First-principles data

Compound & Space group & Case & Method & Remark & Result & expt. \\
\hline
BaMn$_{2}$P$_{2}$ & P-3m1 & - & WC & - & net magnetic moment μ 0.7 μ_B/atom & - \\
Ba$_{2}$PbHfO$_{6}$ & P4/mmm & - & r²SCAN & doubtful & m$_{e}$* 0.33 m_e & - \\
CdZnS$_{2}$ & P3m1 & (0001) plane strained biaxially by +3% & PET-MAD-S 1.6 (machine-learned potential) & - & strain energy per atom 13.36 meV atom⁻¹; mean in-plane stress (negative in compression) 3.096 GPa & - \\
monoclinic Cu$_{2}$SnS$_{3}$ & - & (001) biaxial strain, ε$_{∥}$ = -3%, ε$_{⊥}$ = 0 & PET-MAD-S 1.6 (machine-learned potential) & - & strain energy per atom 20.48 meV atom⁻¹; mean in-plane stress (negative in compression) -5.810 GPa & - \\
Pb2ZrSnO6 & P4/mmm & - & SevenNet-0 (machine-learned potential) & - & bulk modulus 155 GPa & - \\
MgLa2O4 & I4/mmm & +1.6% biaxial strain in the (001) plane & LAK & - & volume per atom 14 A^3/atom & - \\
MgZnTe$_{2}$ & P3m1 & - & PBEsol & - & m$_{e}$* 0.12 m_e & - \\
RbAu$_{3}$Se$_{2}$ & P-3m1 & (0001) biaxial strain, ε$_{∥}$ = +3.6%, ε$_{⊥}$ = 0 & HSE06@PBE & - & calculated direct gap E$_{g}$,dir 2.611 eV & - \\
gamma-TiAl & P4/mmm & - & SCAN & doubtful: differences from other cells or methods may come from unequal k-meshes, smearings or other settings; without LO-TO splitting & top zone-centre optical mode 355 cm-1 & - \\
HfZrC2 & R-3m & +1.5% shear strain between [1-100] and [0001] & revPBE & - & electronic DOS in a window of about ±0.2 eV centered on the Fermi energy 0.147 states/eV per atom & - \\
Li$_{5}$AgCl$_{6}$ & C2/m & - & vdW-DF-C09 & doubtful: it includes the strain energy of another functional's geometry & formation energy from the elements -2.0 eV per atom & - \\
GeNi$_{2}$O$_{4}$ & I-42m & - & PBE & - & density ρ 4.578 g/cm³; ⟨d$_{NN}$⟩ 1.836 Å; lattice constant a 4.872 Å; unit cell dimension c 7.762 Å; average distance from the Ni site to its 4 nearest neighbors 1.959 Å & - \\
PdCo$_{3}$ & R-3m & - & WC & - & calculated electronic band gap 0.0 eV & - \\
PbFe$_{2}$TiO$_{6}$ & R3 & (0001) plane strained biaxially by -0.5% & PBEsol & - & net magnetic moment μ 0.0 μ_B/atom & - \\
8H-SiC & P6$_{3}$mc & (0001) plane strained biaxially by -1% & MEAM (force field) & - & strain energy per atom 3.557 meV atom⁻¹; mean in-plane stress (negative in compression) -5.552 GPa & - \\
zinc-blende BeS & - & - & PBEsol & - & formation energy from the elements -1.1 eV per atom & formation enthalpy -234 kJ/mol (298 K) \\
Ca2CuSbO4 & P4/mmm & - & r2SCAN+D3(BJ) & doubtful: it includes the strain energy of another functional's geometry & formation energy from the elements -1.9 eV per atom & - \\
Ag4ClI3 & Cm & at 0.5 GPa & PBEsol & - & volume per atom 31 A^3/atom & - \\
Li6O2ClBr & P4/mmm & +2% biaxial strain in the (001) plane & LDA & - & frequency of the lowest Γ-point optical mode (negative values denote imaginary frequencies) 109.7 cm-1 & - \\
Al$_{3}$N$_{2}$P & Imm2 & - & LDA & - & density ρ 3.015 g/cm³; ⟨d$_{NN}$⟩ 1.963 Å; lattice constant a 3.294 Å; unit cell dimension b 10.04 Å; unit cell dimension c 4.660 Å; mean first-shell distance at the Al site 1.921 Å & - \\
AlB$_{3}$As$_{4}$ & Pmm2 & - & LDA & - & volume per atom 19 A^3/atom & - \\
TiZrGe & Cmcm & (001) plane strained biaxially by +2.4% & r2SCAN+SOC & doubtful & density of states at the Fermi level 1.205 states/eV per atom & - \\
Hf$_{2}$S$_{3}$O & P2$_{1}$ & (001) biaxial strain, ε$_{∥}$ = +2.4%, ε$_{⊥}$ = 0 & HSE06@PBE & - & calculated direct gap E$_{g}$,dir 2.671 eV & - \\
RbYCr$_{2}$O$_{6}$ & P4/mmm & -1.2% strain applied along the [100] axis & PBE & - & volume per atom 11 A^3/atom & - \\
Cd3Mg5S8 & P3m1 & - & HSE06@PBE & - & calculated electronic band gap 2.8 eV & - \\
NaNb$_{4}$O$_{5}$F & P4/mmm & - & PBEsol & - & electronic DOS in a window of about ±0.4 eV centered on the Fermi energy 0.237 states/eV per atom & - \\
CdSnO2 & P4mm & - & LDA & - & formation energy from the elements -1.2 eV per atom & - \\
B1 ScS & - & (001) plane strained biaxially by +2% & LDA & - & electronic DOS in a window of about ±0.2 eV centered on the Fermi energy 0.515 states/eV per atom; average electron speed at the Fermi level 7.312 10⁵ m/s; strain energy per atom 12.12 meV atom⁻¹; mean in-plane stress (negative in compression) 5.557 GPa & - \\
Sn$_{3}$Ge$_{3}$N$_{8}$ & P-6 & - & PBE & - & m$_{e}$* 0.15 m_e & - \\
Bi$_{2}$Te$_{2}$Se & - & two-dimensional structure, +1.5% equibiaxial in-plane strain & LDA & - & m$_{e}$* 0.08 m_e & - \\
Os$_{2}$B$_{3}$C & Pmn2$_{1}$ & at 12 GPa & PBE & - & volume per atom 9 A^3/atom & - \\
MoNi & P4/mmm & (001) plane strained biaxially by +1.6% & LDA & - & electronic DOS in a window of about ±0.2 eV centered on the Fermi energy 1.032 states/eV per atom; average electron speed at the Fermi level 3.931 10⁵ m/s; strain energy per atom 6.123 meV atom⁻¹; mean in-plane stress (negative in compression) 5.521 GPa & - \\